At the DFT (r2SCAN) level, a neutral Ge vacancy (site 1 of 2) in HfTiGe2O8 (Imm2) (24-atom cell) (remark: doubtful) shows a net μ_spin per cell of 1.945 Bohr magnetons.
According to DFT (PBEsol), Ca2Pd2Cu (Fdd2, no. 43) has a lowest optical phonon frequency at Γ (imaginary shown as negative) of 62.57 cm-1.
According to DFT (r2SCAN), substitutional C on the O site (4-fold site) in M'-type GdTaO4 (1 in 16) has a net μ_spin per cell of 28 Bohr magnetons and a highest spin magnetic moment among all atomic sites of 6.751 Bohr magnetons.
According to BEEF-vdW, La substituting for Y (next to 7 Pd) in Y4Pd3Cu (Pmm2) (1 in 16) (remark: doubtful: it includes the strain energy of another functional's geometry) has an energy of substitution of 0.21 eV.
At the DFT (PBEsol) level, Hf4C2AsSe (P-6m2, no. 187) shows a C33 of 331.6 GPa, a C44 of 157.7 GPa, a Voigt-Reuss-Hill Poisson ratio ν_VRH of 0.222, a polycrystalline longitudinal sound velocity of 5.337 km s⁻¹, a polycrystalline shear wave velocity of 3.189 km s⁻¹ and a θD^el of 422.0 K.
According to DFT (r2SCAN), the (11-20) face of TiNb2N3 (P-6m2, no. 187) (8.7 Å film) has an average distance from each atom to its closest neighbor of 2.102 angstrom, a height difference between the highest and lowest nuclei in the film of 7.194 angstrom and a min. internuclear distance of 1.955 angstrom.
At the DFT (PBEsol) level, a neutral Ga vacancy (site 3 of 4) in Ga4AlP2As3 (P1, no. 1) (30-atom cell) (remark: doubtful) shows a net μ_spin per cell of 0.180 Bohr magnetons and a highest spin magnetic moment among all atomic sites of 0.027 Bohr magnetons.
According to DFT (r2SCAN), substitutional Ni on the Pd site in MgPd2Au5 (Pbam, no. 55) (1 in 8) has a unit cell dimension a of 5.719 angstrom, a b of 11.45 angstrom, a unit-cell parameter c of 4.044 angstrom, a doped-site bond distance d_avg, averaged over the 12 nearest neighbours of 2.827 angstrom and a change in average atomic volume of -0.743 %.
At the DFT (r2SCAN) level, InAl4P2As3 (Cm, no. 8) shows an atomic volume of 22.9 Å3/atom.
According to MACE-MPA-0 (machine-learned potential), neutral antisite Se on the Sn sublattice (site 2 of 2) in TaTi2Sn2Se10 (P3m1, no. 156) (45-atom cell, from the pure elements) (remark: doubtful: it includes the strain energy of another functional's geometry) has a ΔEf of 1.27 eV.
At the DFT (r2SCAN) level, the (100) face of CoIn2 (Fddd, no. 70) (7.7 Å film) shows a DOS within ~0.2 eV of EF of 0.437 states/eV per atom and a highest spin magnetic moment among all atomic sites of 1.694 Bohr magnetons.
At the BEEF-vdW level, the (10-10) face of Sc3Ir2In3 (P-62m, no. 189) (6.4 Å film) shows a DOS within ~0.2 eV of EF of 0.851 states/eV per atom.